HSE06 on r²SCAN geometries run on amorphous InGaZnO4 of low density (5.53 g/cm³), O atom (bonded to 2 In, 1 Ga and 1 Zn; 3.39 Å from the defect) at an O vacancy holding one H (charge +1; as H on metal; the missing O was bonded to 2 In and 1 Ga; nearest metals In at 2.0 Å, In at 2.2 Å, Ga at 2.9 Å, Ga at 3.1 Å and Zn at 3.2 Å) (remark: such values missed their lab check; a learned potential made the glass) finished: ¹⁷O quadrupolar coupling constant C_Q = 3.18 MHz